According to DFT-PBEsol, TaCo6Ge6 (P6/mmm) (remark: without LO-TO splitting) has a highest optical phonon frequency at Γ of 381 1/cm.